Simulation summary

Formula  Space group  Case  Functional  Remark  Result
acac* → CH$_3$C(O)CC(CH$_3$)O* + H* on Co/Si-terminated CoSi$_2$(110)  -  acac: acetylacetonate  harmonic transition-state theory on RPBE//rev-vdW-DF2  the surface itself rearranges  lg(k$_{rev}$/s⁻¹) at 300 °C, site-normalised, unit coverages 9.1
reaction WOCl4* + Si* → WOCl3* + SiCl* on Si-terminated tetragonal WSi2(112) precovered with 12.1 O per nm²  -  lateral cell area: 1.24 nm²  r2SCAN+rVV10//rev-vdW-DF2  this method puts whole depositions too far uphill; the surface itself rearranges; it may split as it lands; the layer rearranges into a higher form than its reference, and a lower one may exist; an adsorbed state may be short-lived; may include a further rebuilding of the surface  reaction energy E$_{rxn}$, non-interacting separate adsorbates 0.53 eV
first activated complex in the rupture of the Ge–Si linkage of GeH(SiH$_3$)(OH)-SiH$_3$ (cluster representing SiGe) by H2O with the participation of H$_3$PO$_4$ in the aqueous phase  -  3 further explicit waters, etchant at 1 mol/L, direct path with no adduct; at this point: Ge-O forms, Ge-Si breaks and H transfer  ωB97M-V/SMD//B3LYP-D4  -  Ge-Si Wiberg bond order (bond to the leaving group) 0.11; central Ge atomic charge (IAO) 0.96 e; partial charge on the leaving silicon from intrinsic atomic orbital analysis -0.28 e; Wiberg bond index of the forming Ge–O bond 0.69
cubic diamond (C)  -  substitutional As dopant adjacent to H at an interstitial site, N↑ − N↓ equivalent to 0 μB at q = +2 and 1 μB at q = +1  HSE  the pair isn't bound at some charges; one vibration describes it poorly; such values missed their lab check  Huang–Rhys factor in charge state +2, starting from the geometry of charge state +1 9.0; effective vibrational quantum ħΩ at charge +2 along the generalized coordinate Q between charge states +2 and +1 55 meV; Huang–Rhys factor in charge state +1, starting from the geometry of charge state +2 22; effective vibrational quantum ħΩ at charge +1 along the generalized coordinate Q between charge states +2 and +1 107 meV
Sr-doped polar orthorhombic Hf$_{0.5}$Zr$_{0.5}$O$_2$ (Pca2₁) with Sr on 6.25% of cation sites and charge-compensating vacancies on 3.12% of O sites  -  ε = 0% (biaxial), (001) film, Hf$_{15}$Zr$_{15}$Sr$_2$O$_{62}$ SQS supercell, uniform P reversal, oxygen moving across the cation planes via a Pbcm structure  HSE06 on r2SCAN+rVV10 geometries  -  theoretical E$_{gap}$ (at the transition state) 5.01 eV
O vacancy near the a-Al$_2$O$_3$/ZnO(11-20) interface  -  1.7 Å from interface 1 in a-Al$_2$O$_3$, coordinated by 3 Al  HSE  one site in one model; one charge is only metastable; a nearby site is lower; a lower state of another sort isn't counted; a lower structure may be missing; this method missed its lab check  trap energy E$_T$ − E$_V$ for the +2/+1 transition, with respect to the ZnO valence band 3.65 eV; CTL (+2/+1) depth below the ZnO CBM -1.13 eV; +2/+1 CTL referenced to the VBM of amorphous Al$_2$O$_3$ 3.49 eV; E$_{CBM}$(a-Al$_2$O$_3$) − ε(+2/+1) 1.95 eV; trap energy E$_T$ − E$_V$ for the +2/0 transition, with respect to the ZnO valence band 3.21 eV; CTL (+2/0) depth below the ZnO CBM -0.69 eV
Si-doped InSb (F-43m, 2.3×10²⁰ cm⁻³, 1.56% of Sb sites substituted)  -  non-SOC calculation, ordered array of charge-neutral dopants, undoped r2SCAN+rVV10 cell parameters  r²SCAN  not checked against measurements  impurity scattering potential for holes (rms matrix element times cell volume) at q = 0.42 Å⁻¹ and 0.18 eV from the valence band edge 36 eV Å³
amorphous Ru$_{50}$Ta$_{50}$ with one added Zn atom  -  relaxed from the largest voids, site-averaged  r²SCAN  not checked against measurements; a learned potential made the glass; some hops end in hardly any well  E$_{sol}$ at the saddle point of the easiest hop, referenced to bulk Zn 1.52 eV
gaseous SiMe3(NEtMe)  -  name: (ethylmethylamino)trimethylsilane  binary-encounter-Bethe (BEB) theory on G0W0 levels//ωB97X-D3(BJ)  not checked against measurements  electron energy at the ionization cross section maximum 71 eV
unsupported (100) thin film of fluorite-structured CeO$_2$ (Fm-3m) with 6 cation layers  -  2 N substituted for 3 O, 1× per 29 Å² surface cell on each side  one-shot HSE06 on r2SCAN+rVV10 orbitals and geometries  not checked against measurements; the k-mesh can miss a band edge  average ionization potential of the two surfaces 5.05 eV
zincblende GaP  F-43m  Cd replacing Ga adjacent to a vacancy on the P sublattice, lowest formation energy configuration for each q  HSE  the spin is unsure; not checked against measurements  (−/2−) defect level above the top of the valence band 1.65 eV; pressure coefficient of the (-1/-2) transition level relative to the valence band maximum -9 meV/GPa; ∂(E$_{CBM}$ − ε(-1/-2))/∂P -11 meV/GPa
amorphous InGaZnO4 (cooled at 3 K/ps)  -  O atom (bonded to 1 In and 2 Ga; 2.99 Å from the defect) at an O vacancy holding one H (charge -1; as H on metal; the missing O was bonded to 2 Ga and 2 Zn; nearest metals Ga at 1.6 Å, Zn at 1.7 Å, Zn at 2.0 Å, Ga at 2.5 Å and Zn at 3.4 Å)  r²SCAN  such values missed their lab check; a learned potential made the glass; it may ionize in a larger cell; metals trap two of the electrons, and in HSE06 such forms are almost never as stable as charge +1  ¹⁷O QCC (C_Q) 5.09 MHz; η$_Q$ 0.59
Ga-doped polar orthorhombic ZrO$_2$ (Pca2₁) with Ga on 6.25% of cation sites and charge-compensating vacancies on 1.56% of O sites  -  ε = +1% (biaxial), (111) film, Zr$_{30}$Ga$_2$O$_{63}$ SQS supercell, uniform P reversal, oxygen moving across the cation planes via a Pbcm structure  r²SCAN  not checked against measurements  energy barrier for polarization reversal 150.3 meV per formula unit; reaction energy of polarization switching, E$_{final}$ − E$_{initial}$, without dopant rearrangement 11.7 meV per formula unit; half the switched polarization along c 74.6 μC cm⁻²
elementary step N(CH$_3$)$_2$* → CH$_3$NCH$_2$* + H* on the Si termination of Mo$_3$Si(110) at 11.8 nm⁻² O precoverage  -  lateral cell area: 1.35 nm²  rev-vdW-DF2  this method missed its lab check on clean surfaces' barriers; the layer has a lower arrangement that the search missed; the surface itself rearranges  transition-state destabilisation relative to the clean surface, both energies referenced to the gas (positive = less stable) -0.14 eV
amorphous In-Ga mixed oxide with a molar In-to-Ga ratio of 2:1  -  O atom (of a hydroxyl; neighbours Ga at 1.93 Å (which has 5 O), In at 2.21 Å (6 O), Ga at 2.34 Å (5 O); H at 0.983 Å; 0.98 Å from the defect) at interstitial H (charge +1; as a hydroxyl; nearest metals Ga at 2.4 Å, In at 2.6 Å, Ga at 2.8 Å, Ga at 2.9 Å and In at 3.0 Å)  HSE06 on r2SCAN geometries  such values missed their lab check; a learned potential made the glass; the sign means little, as η is near 1  ¹⁷O QCC (C_Q) 5.34 MHz; η$_Q$ 0.97
hexagonal La$_2$O$_3$  -  Cr replacing La, N↑ − N↓ equivalent to 1 μB at q = +4 and 0 μB at q = +3  DD-r2SCAN  an unsure charge correction; such values missed their lab check  Franck–Condon shift d$_{FC}$ in charge state +4, from the geometry of charge state +3 1.07 eV; Huang–Rhys factor in charge state +4, starting from the geometry of charge state +3 39; effective vibrational quantum ħΩ at charge +4 along the generalized coordinate Q between charge states +4 and +3 23 meV; Franck–Condon shift d$_{FC}$ in charge state +3, from the geometry of charge state +4 1.14 eV; Huang–Rhys factor in charge state +3, starting from the geometry of charge state +4 38; effective vibrational quantum ħΩ at charge +3 along the generalized coordinate Q between charge states +4 and +3 25 meV
amorphous oxide with a metal composition of In:Ga:Zn = 1:3:6  -  O atom (bonded to 1 In and 2 Ga; 3.26 Å from the defect) at an O vacancy with one H 2.9 Å away (charge -1; as H on metal; the missing O was bonded to 1 Ga and 3 Zn; the metals nearest to the vacant site are Zn at 1.7 Å, Ga at 1.7 Å, Zn at 1.7 Å, Zn at 2.6 Å and Zn at 2.9 Å)  r²SCAN  such values missed their lab check; a learned potential made the glass; metals trap two of the electrons, and in HSE06 such forms are almost never as stable as charge +1  ¹⁷O QCC (C_Q) 4.97 MHz; η$_Q$ 0.18
wurtzite GaN  P6$_3$mc  Sc replacing Ga adjacent to a native N interstitial, charge +2, Cs symmetry, local vibrational mode: the 2nd highest of 3, in a phonon gap  HSE06 at r2SCAN's lattice  its lab check passed, but had no case like this  ν$_{harm}$ 444 cm-1
gas-phase protonolysis TS for GeH$_3$OCH$_3$ + CH$_3$OH → GeH$_2$(OCH$_3$)$_2$ + H$_2$  -  on the singlet potential energy surface  ωB97X-D3(BJ)  -  Ge-H distance (breaking bond) 1.92 Å; Mayer bond index of the breaking Ge···H bond 0.49; H-O distance (breaking bond) 1.14 Å; Mayer bond index of the breaking H···O bond 0.51; forming Ge–O bond length 1.98 Å; Ge–O Mayer bond order (forming bond) 0.54
a free-standing (10-10) film of 10 cation layers cut from α (corundum, R-3c) Ga2O3  -  indexed on a 5.0 × 5.0 × 13.4 Å cell, with 3 HF taken up on each face per 67 Å² cell  LDA on r2SCAN+rVV10 geometries  not checked against measurements  surface formation energy (mean of both faces, relative to the crystal and free HF at 0 K) 0.32 J m⁻²; energy relative to the bulk β (C2/m) phase and free HF at 0 K 60.3 meV per cation; ΔE$_{bulk}$ of the parent phase relative to β (C2/m) -6.1 meV per cation; adsorption energy per HF relative to the bare film (negative if favorable) -2.153 eV
the aqueous cleavage of the Si-O bond of Si(OH)3-OB(OH)3⁻ (a cluster model of borosilicate glass) by H2PO4⁻  -  3 further explicit waters, etchant at 1 mol/L, associative path  ωB97M-V/C-PCM//B3LYP-D4  this method missed its lab check; the change with temperature is unreliable; continuum solvation is poor at so high a charge  log10 k (Eyring, per bond, k in s⁻¹, 80 °C, 1 M etchant) 3.9; log10 k (Eyring, per bond, k in s⁻¹, 160 °C, 1 M etchant) 4.0
bare GeO$_2$ rutile (110)  -  etch step *GeCl2 + HCl(g) → *GeCl2-Cl + H (on 1 O) (HCl splitting its H-Cl bond; once the site has reacted with 2 HCl), 1.07 nm² slab model  rev-vdW-DF2//r2SCAN+rVV10  not checked against measurements; an adsorbed atom ends beneath the surface; other bonds change too; sensitive to the slab's thickness  ΔE of the same dissociation, separated reactants to lowest-energy product found, bonding not necessarily as in the equation -0.90 eV
V$_2$AlC  P6$_3$/mmc  Na diffusion by exchange with a vacancy, replacing aluminum, with an aluminum-site vacancy as its partner  optB86b-vdW on r2SCAN geometries  the same calculation in r2SCAN missed its lab check; diffusion in real samples may be far faster  equilibrium-vacancy diffusion activation energy with μ_Al set to bulk Al 3.72 eV
amorphous In-Ga-Zn oxide (In:Ga:Zn = 1:4:1)  -  O atom (bonded to 1 In, 1 Ga and 2 Zn at 1.81 to 2.27 Å), defect-free, quenched sample 4  LAK on r2SCAN geometries  such values missed their lab check; a learned potential made the glass  ¹⁷O QCC (C_Q) 3.62 MHz
(0001)-oriented wurtzite Ga$_{0.67}$Sc$_{0.33}$N between shorted (110)-oriented tungsten electrodes  -  film 8 cation planes thick with zigzag-chain ordering of the minority cation, bcc W electrode strained to the film's in-plane lattice, monodomain  RPBE on r2SCAN+rVV10 geometries  the same calculation in r2SCAN+rVV10 missed its lab check; an interface reacted; includes any change in the interface's bonding  Φ$_n$(P away from electrode) − Φ$_n$(P toward electrode) -0.64 eV
the reaction AlCl3* → AlCl2* + Cl* on Al/Rh-terminated RhAl(110) precovered with 5.9 Cl per nm²  -  1.01 nm² cell  optB88-vdW//rev-vdW-DF2  the same calculation in rev-vdW-DF2 missed its lab check on clean surfaces' barriers; the saddle has no imaginary mode on a rigid slab; the layer rearranges into a higher form than its reference, and a lower one may exist; any barrier to entering the layer is left out  E$_{TS}$ − E(gas-phase reactant) -0.62 eV
monoclinic ZrO$_2$  P2$_1$/c  S replacing O, charge +1, spin 1/2, on the O site with 3 Zr at a mean 2.09 Å, about C1 symmetry, nucleus: Zr with 6 O at 2.06 to 2.27 Å and 1 S at 2.45 Å, 2.45 Å from the atom with the most spin  r2SCAN on HSE06 geometries  this charge is never the stable one; the isotropic part is numerically unsure by about 3 MHz; the isotropic part lacks core polarization; in a test radical the isotropic part was over 25% off the all-electron value  ⁹¹Zr isotropic hyperfine coupling constant -5.58 MHz
the reaction 2 Ti(N(CH3)2)2Cl2(g) + 2 SiH4(g) → TiSi2(s) + TiCl4(g) + 4 CH3NCH2(g) + 6 H2(g)  -  -  ωB97M(2) with measured sublimation enthalpies and rev-vdW-DF2's formation energy of the solid  the same calculation in ωB97M-V missed its lab check  change in enthalpy on reaction, ΔH, at 298 K 4.81 eV
alpha-cristobalite SiO$_2$ (101) surface, single silanol coverage 4.9 /nm²  -  reaction O-Fe(C5H5)* + N2H4 → O-Fe(NHNH2)* + CpH (co-reactant's ligand exchange; following O-H* + FeCp2 → O-Fe(C5H5)* + CpH; the grafted Fe is bonded to one O and one OH of the surface), lateral cell area of 1.63 nm²  ωB97M-V//r2SCAN+rVV10  not checked against measurements  ΔE$_{ads}$ before reaction (negative if bound) -1.02 eV; net reaction energy including product desorption, from separated reactants to separated products 0.77 eV; energy change from the separated reactants to the separated products, at the energetically preferred site found 0.56 eV; energy change from separated reactants to products still adsorbed on the surface 0.23 eV; E$_{des}$ (product) 0.54 eV
ferroelectric o-phase (Pca21) Hf$_{0.5}$Zr$_{0.5}$O$_2$ (001) layer between two grounded W (110) contacts  -  8 cation planes thick, ordered alloy, bcc W strained to fit the film, abrupt single-domain model, polarization counted from cubic fluorite, with Sr in place of all the outermost cations and 1 O removed for each outermost cation at its top interface, polarized toward the top interface, planes counted from the interface that the polarization points away from  r2SCAN+rVV10  not checked against measurements; the film became distorted at an interface  layer-averaged cation Bader charge (cation layer 7) 2.61 e; layer-averaged cation Bader charge (cation layer 8) 1.53 e
Ta$_2$AlC  P6$_3$/mmc  Ca replacing Ta  RPBE on r2SCAN geometries  not checked against measurements  solution energy of Ca relative to bulk Ca and bulk Ta 2.01 eV
clean MgO(100) surface with an adsorbed Zn_5 cluster  -  energetically best mounded or standing shape  r2SCAN+rVV10  -  minimum intra-cluster Zn-Zn bond length 2.50 Å; d$_{min}$(O_surf) 2.09 Å; overall charge state of the cluster from Bader charge analysis -0.14 e; net spin magnetisation of the cluster by Hirshfeld partitioning 0.0 μB; cluster adhesion energy referenced to the unrelaxed gas-phase cluster in its supported shape (positive means bound) 1.38 eV